Calculated properties

Within r2SCAN+rVV10, a substitutional Zn impurity at the Si site in hexagonal Ti₅Si₃ (1 in 18) is found to have a density of states within about 0.4 eV of the Fermi level of 0.636 states/eV per atom.
monoclinic InAu₂Sb (Pm, No. 6) was studied in SOGGA, where its density of states within about 0.4 eV of the Fermi level equals 0.406 states/eV per atom.